crystal; space group; functional; B0 [GPa]; measured
Ga4SbAs3; P-43m; PET-OMAD-S (machine-learned potential); 60; -
cubic ordered Mg0.5Zn0.5Rh2O4; F-43m, cubic; DFT (PBE); 172; -
HfSiC2; P63mc; DFT (PBEsol); 174; -
orthorhombic MgZnSnO4; Imma, orthorhombic; r2SCAN+D3(BJ)-ATM; 169; -
monoclinic Hf4Zr2C3N3; C2/m, monoclinic; MACE-MPA-0 (machine-learned potential); 258; -
cubic Na; Im-3m, cubic; DFT (PBE); 10; bulk modulus 6.3 GPa (293 K)
monoclinic ordered Sc0.6In0.4N; C2/m, monoclinic; SevenNet-0 (machine-learned potential); 182; -
Si5Ge3; P-43m; MACE-MPA-0 (machine-learned potential); 77; -
tetragonal YSc4N5; I4/m, tetragonal; DFT (PBE); 187; -
trigonal ordered In0.75Ga0.25Se0.5S0.5; P3m1, trigonal; PBE+D3(BJ); 30; -
B6P5As; Cm; DFT (PBEsol); 164; -
cubic ordered Al0.25Ga0.75P; P-43m, cubic; DFT (LDA); 92; -
orthorhombic ordered In0.75Ga0.25P; Amm2, orthorhombic; DFT (PBEsol); 70; -
orthorhombic ordered Si0.5Ge0.5O2; C222_1, orthorhombic; DFT (r2SCAN); 19; -
trigonal ordered GaTe0.5Se0.5; P3m1, trigonal; PBE+D3(BJ); 29; -
trigonal In9Ga3Se9TeS2; P31m, trigonal; MACE-MPA-0+D3(BJ) (machine-learned potential); 27; -
KYAl8; C2/m; DFT (LDA); 64; -
orthorhombic PtPdZn2; Pmmm, orthorhombic; PET-MAD-S 1.6 (machine-learned potential); 151; -
cubic CrAu3; Pm-3m, cubic; DFT (PBEsol); 169; -
ScAlN2; C2; DFT (PBE); 215; -
spinel Y2MgS4; Fd-3m, cubic; PET-OMat-S+D3(BJ) (machine-learned potential); 66; -
AgCuNiSn; Pmn21; SevenNet-l3i5 (machine-learned potential); 109; -
Nb3W; Fm-3m; PET-MAD-S 1.6 (machine-learned potential); 140; -
orthorhombic Ta2W2C3N; Fmm2, orthorhombic; MACE-MPA-0 (machine-learned potential); 360; -